Simulation summary

[PBE0-D3(BJ)] gas-phase reaction Nb(NtBu)(NMe2)3 → Nb(NtBu)H(NMe2)2 + MeN=CH2: size of the imaginary frequency along the reaction coordinate at the transition state = 129 1/cm, transition-state C-H bond length (bond being broken) = 2.137 Å, transition-state Nb-N bond length (bond being broken) = 2.465 Å, d(Nb-H) of the forming bond in the transition state = 1.869 Å
[r²SCAN + T-matrix and Boltzmann transport] 4H-SiC, O interstitial defect, 4H, q = -2, without phonon-carrier scattering, isotropic average (remark: this method missed its lab check on dopants that give free carriers; the defect's scattering is probably a little low): n_defect for a 10% reduction in κ_L at 300 K = 1.3e+19 cm⁻³, n_defect for a 50% reduction in κ_L at 300 K = 2e+20 cm⁻³
[ωB97M-V//r²SCAN+rVV10] methyl-functionalized amorphous SiO2 (model of SiOCH) with 2.8 Si-CH3/nm² and 1.4 OH/nm², reaction OH* + MeSO3H → O3SMe* + H2O (MeSO3H = methanesulfonic acid), simulation cell cross-section 1.45 nm² (remark: r2SCAN+rVV10 missed its lab check on barriers; a higher saddle may lie on the way; a lower path may exist; one patch of a glass that a learned potential made; the saddle covers only part of the step; the slab may have a lower form): activation barrier from the adsorbed state = 0.91 eV, E_TS − E(separated reactants) = -0.09 eV
[PBEsol on rescaled r²SCAN geometries] Au (#225), freestanding 1.91-nm-thick (111)-oriented thin film, 8 monolayers: density of states at the Fermi level = 0.298 states/(eV atom)